First-principles data

[r2SCAN with HSE06's shift] amorphous Zn0.55In0.45O1.225 (remark: a learned potential made the glass): refractive index at a wavelength of 633 nm = 2.150